First-principles data

* the reaction CC(O)CHC(O)O* → OC(O)CHCO* + C* on Rh(100): rev-vdW-DF2 (remark: this method missed its lab check) activation barrier from the adsorbed reactant 0.91 eV
* the reaction CH3CH2OH* → CH3CH2O* + H* on Ir(111) precovered with 2.9 CH2CHCH2 per nm², 1.03 nm² cell: optB88-vdW//rev-vdW-DF2 (remark: the same calculation in rev-vdW-DF2 missed its lab check on clean surfaces' barriers) activation barrier from the adsorbed reactant 0.72 eV
* surface reaction HCHO(ads) → CH₂(ads) + O(ads) on Cp-covered Ru(0001) (1.9 Cp nm⁻²), 1.59 nm² cell: RPBE//rev-vdW-DF2 activation barrier from the adsorbed reactant 0.85 eV, reverse activation barrier from the separately adsorbed products 1.72 eV
* SiI₂N(C(CH₃)(NCH(CH₃)₂))(CH(CH₃)₂)* → iPr-amd* + SiI₂* on the Co/Si-terminated CoSi₂(110) surface, iPr-amd: N,N'-diisopropylacetamidinate: rev-vdW-DF2 (remark: this method missed its lab check; further bonds break past the saddle) activation barrier from the adsorbed reactant 0.66 eV
* CHCN* dissociation into CH* and CN* on the Al/Ru-terminated RuAl(110) surface: optB88-vdW//rev-vdW-DF2 (remark: the same calculation in rev-vdW-DF2 missed its lab check) activation barrier from the adsorbed reactant 0.50 eV